| crystal | symmetry | system | functional | result |
|---|---|---|---|---|
| ScGeSbTeSe<sub>3</sub> | Pm | - | rev-vdW-DF2 | theoretical density 5.468 g/cm^3; mean nearest-neighbour distance 2.728 Å; lattice parameter a 6.869 Å; unit-cell edge length b 3.982 Å; c-axis lattice parameter 13.64 Å; cell angle beta (conventional cell) 100.5 ° |
| (0001) Mn<sub>3</sub>Sn surface | P6<sub>3</sub>/mmc | 6.5 Å slab | DFT-PBE | mean nearest-neighbour distance 2.578 Å; film thickness (nucleus to nucleus) 4.882 Å; minimum distance between any two atoms 2.502 Å |